DFT results

compound; space group; functional; remark; enthalpy of mixing ΔH_mix from the Pm-3m end members PdCu and ZnCu [meV/atom]
ZnPdCu2; P4/mmm, No. 123; PET-OMat-S (machine-learned potential); doubtful: the cell and its end members may not have kept one structure; -150.8